Simulation summary

| Compound | System | Method | Remark | Initial-state contribution to the O 1s binding energy shift from the average over O atoms in the defect-free film [eV] | O 1s BE shift (initial state only, same atom, defective minus pristine) [eV] |
|---|---|---|---|---|---|
| non-crystalline In–Ga–Zn oxide with [In]:[Ga]:[Zn] = 10:1:1 | O atom (bonded to 4 In; 2.56 Å from the defect) at an O vacancy (charge +2; the missing O was bonded to 4 In; nearest metals In at 2.2 Å, In at 2.5 Å, In at 2.6 Å, In at 2.6 Å and In at 3.7 Å) | r2SCAN | not checked against measurements; a learned potential made the glass; without the cell's charged background, about 0.2 eV higher per unit of positive charge; with the core hole its sign may differ | 0.51 | 0.48 |